DFT results

vdW-DF3-opt2 predicts that the Hf-Cu-Zn compound Hf5CuZn4 [P4/mmm, No. 123] has a D(E) averaged from about 0.2 eV below to about 0.2 eV above EF of 0.695 states/eV per atom. HSE06+D3(BJ) gives a neutral Se vacancy (site 4 of 4) in TiZr2TaSe8 [C2/m] (24-atom cell) a D(E) averaged from about 0.4 eV below to about 0.4 eV above EF of 0.391 states/eV per atom.